Simulation summary

interstitial H near the interface of ZrO2/SiO2 on Si(001) (1.4 Å into the amorphous ZrO2 from interface 3, the second interface of SiO2 with ZrO2, bonded to 1 O at charge +1, bonded to 2 Zr at charge -1, Fermi level at the VBM of Si, against H2 molecules) was studied in HISS (remark: one site in one model; not converged with the cell's size; not checked against measurements), where its formation energy (charge -1) equals 0.74 eV.
Within r2SCAN+rVV10//rev-vdW-DF2, CHCHCHC adsorbed on Mo/Si-terminated tetragonal MoSi2(110) (remark: the same calculation in rev-vdW-DF2 missed its lab check) is found to have a formation energy (against CH4(g) and H2(g)) of 4.27 eV.
Within r²SCAN, a single As vacancy near where Al2O3 meets the Ga-terminated (001) face of GaAs (4.7 Å into the GaAs from interface 1, the upper cation-terminated (001) face of GaAs against Al2O3, at a site bonded to 4 Ga, Fermi level at the VBM of GaAs, against grey As) (remark: one site in one model; not checked against measurements) is found to have a formation energy (charge +2) of 3.71 eV, a formation energy (charge +1) of 3.25 eV, a formation energy (charge 0) of 3.70 eV and a formation energy (charge -1) of 4.15 eV.
Within r2SCAN+rVV10//rev-vdW-DF2, CF on CN-precovered Ru(0001) (3.9 CN/nm²) (lateral cell area: 1.02 nm²) (remark: the same calculation in rev-vdW-DF2 missed its lab check on clean surfaces) is found to have a formation energy (against CH4(g), HF(g) and H2(g)) of 1.44 eV and a change in adsorption energy from the clean surface (positive if weaker) of 0.32 eV.
Zr(N(CH3)2)2 adsorbed on Al-terminated D023-ZrAl3(110) was studied in rev-vdW-DF2 (remark: this method missed its lab check), where its formation energy (against Zr(s), CH4(g), NH3(g) and H2(g)) equals 1.13 eV.
CHOH adsorbed on Rh(111) precovered with 1.9 (Cp) per nm² (1.57 nm² cell) was studied in rev-vdW-DF2 (remark: this method missed its lab check on clean surfaces), where its formation energy (against CH4(g), H2O(g) and H2(g)) equals 1.24 eV.
Within HISS, Ga_Al defect near the interface between amorphous Al2O3 and the amorphous InGaZnO4 beneath it (4.9 Å into the amorphous Al2O3 from interface 2, at a site bonded to 5 O, Fermi level at the VBM of amorphous InGaZnO4, against α-Ga and fcc Al) (remark: one site in one model; a hybrid's energy for a metal is a doubtful reference; not checked against measurements) is found to have a formation energy (charge 0) of 3.13 eV.
interstitial Cl in amorphous InGaZnO4 (cooling rate of 270 × 10¹² K/s) (site where the defect resides as a chloride anion in charge state -1, Cl coordinated by Zn (2.38 Å), Zn (2.40 Å) and In (2.75 Å), Fermi level at the conduction band minimum, relative to ½Cl2) was studied in HISS (remark: a learned potential made the glass; not checked against measurements; one site in one model), where its formation energy (charge -1) equals -1.51 eV.
BH2 adsorbed on the (321) face of molybdenum with an existing adlayer of 1.8 acac/nm² (1.67 nm² cell, acac: acetylacetonate) was studied in optB88-vdW//rev-vdW-DF2 (remark: the same calculation in rev-vdW-DF2 missed its lab check on clean surfaces; the layer has a lower arrangement that the search missed), where its formation energy (against BH3(g) and H2(g)) equals -2.58 eV.
adsorbed AlH(CH3) on NiAl(110) (mixed Al/Ni termination, CH3 precoverage 7.5 nm⁻²) (lateral cell area: 0.94 nm²) was studied in r2SCAN+rVV10//rev-vdW-DF2 (remark: the same calculation in rev-vdW-DF2 missed its lab check on clean surfaces; the layer rearranges into a lower form than its reference), where its formation energy (against Al(s) and CH4(g)) equals -0.40 eV and its change in adsorption energy from the clean surface (positive if weaker) equals 0.27 eV.
adsorbed SiH3 on CoSi(100) (mixed Co/Si termination, CH2CHCH2 precoverage 3.4 nm⁻²) (lateral cell area: 1.17 nm²) was studied in r2SCAN+rVV10//rev-vdW-DF2 (remark: the same calculation in rev-vdW-DF2 missed its lab check on clean surfaces; the layer rearranges into a higher form than its reference, and a lower one may exist; the slab's lower magnetic state isn't used), where its formation energy (against SiH4(g) and H2(g)) equals -1.09 eV and its change in adsorption energy from the clean surface (positive if weaker) equals 0.36 eV.
Within r2SCAN+rVV10//rev-vdW-DF2, Ir(CH2CCH2) on N-precovered Ir(111) (5.8 N/nm²) (lateral cell area: 1.03 nm²) (remark: the same calculation in rev-vdW-DF2 missed its lab check on clean surfaces) is found to have a formation energy (against Ir(s), CH4(g) and H2(g)) of 5.22 eV and a change in adsorption energy from the clean surface (positive if weaker) of 1.23 eV.
adsorbed CH3C(C)(CH3)NH2 on W(110) was studied in optB88-vdW//rev-vdW-DF2 (remark: the same calculation in rev-vdW-DF2 missed its lab check), where its formation energy (against CH4(g), NH3(g) and H2(g)) equals 1.31 eV.
Within r2SCAN+rVV10//rev-vdW-DF2, CHC(C)CC on the Al/Ru-terminated (110) surface of RuAl (remark: the same calculation in rev-vdW-DF2 missed its lab check; the slab's lower magnetic state isn't used) is found to have a formation energy (against CH4(g) and H2(g)) of 8.14 eV.
Within rev-vdW-DF2, SiHCl2 on Si-precovered (13.7 nm⁻²), Si-terminated NbSi2(10-12) (lateral cell area: 1.53 nm²) (remark: this method missed its lab check on clean surfaces; the surface itself rearranges; the layer has a lower arrangement that the search missed) is found to have a formation energy (against HCl(g), SiH4(g) and H2(g)) of -2.50 eV and a change in adsorption energy from the clean surface (positive if weaker) of -0.01 eV.
CH2CCHNH on θ-CuAl2(101), Al/Cu termination was studied in RPBE//rev-vdW-DF2 (remark: the same calculation in rev-vdW-DF2 missed its lab check), where its formation energy (against CH4(g), NH3(g) and H2(g)) equals 4.33 eV.